DFT results

compound, space group, case, theory, remark, result, measured
HfZr3N4, Pmmm, "Bi substituting for Zr (site 1 of 2), 16.7% Bi", r2SCAN meta-GGA, -, lattice constant a 3.293 Å; lattice constant b 4.616 Å; lattice constant c 6.585 Å; mean distance from the doped site to its 6 nearest neighbours 2.416 Å; change in volume per atom 4.901 %, -
SnBiSbTe4, "R-3m, No. 166", "isolated sheet, 1L", HSE06 hybrid DFT, "doubtful: the step to a band edge, which was taken from another method's bands, may not hold here", ionization potential 5.20 eV, -
WSeTe, "P-3m1, No. 164", "isolated sheet, 1L", PBE+D3(BJ), -, hole mass (harmonic mean over directions) 0.548 m_e, -
titanium dioxide (TiO2), "P6222, No. 180", "(11-20) slab, 9.5 Å thick layer", SevenNet-0 (machine-learned potential), -, surface energy 0.68 J/m2, "TiO2 (rutile, P42/mnm): mean surface energy 2.2 J/m² (surface enthalpy)"
YB2C2, C2/m, "Cl substituting for B, 1 in 12", DFT (PBE), -, density of states within about 0.4 eV of the Fermi level 0.132 states/eV per atom, -
ordered Cd0.8Zn0.2Te, "R3m, No. 160", -, DFT (PBEsol), -, hole mass (harmonic mean over directions) 0.146 m_e, -
GaAl3N3P(11-20) surface, "P3m1, No. 156", 5.0 Å thick layer, DFT (PBE), -, ionization potential 5.14 eV, -
NbGeSb, P4/nmm, "Pb substituting for Sb, 1 in 8", DFT (PBE), doubtful: it includes the strain energy of another functional's geometry, substitution energy 0.89 eV, -
PtPd2(001) surface, "I4/mmm, No. 139", 5.9 Å thick layer, DFT (PBE), -, surface energy 1.58 J/m2, -
ordered SnS0.5Se1.5, "P3m1, No. 156", "niobium at the tin position (Nb_Sn) (next to 6 Se), 1 of 8 replaced", DFT (PBE), doubtful: it includes the strain energy of another functional's geometry, substitution energy -1.01 eV, -
NiFe, R-3m, -, SevenNet-l3i5 (machine-learned potential), -, formation energy 0.05 eV/atom, -
TiNbO4(010) surface, "Pnc2, No. 30", 9.3 Å thick layer, MACE-MPA-0 (machine-learned potential), -, surface energy 0.94 J/m2, -